Simulation summary

The (B(Al)–Mg(Al)) defect complex in 2H-AlN (charge 0, spin 1/2, about Cs symmetry, nucleus: Al with 4 N at 1.87 to 1.90 Å, 1.9 Å from the atom with the most spin) was studied in PBEsol on HSE06 geometries, where its ²⁷Al quadrupolar coupling constant equals 4.20 MHz and its N↑ − N↓ in the atom's Voronoi cell equals 0.004 electrons.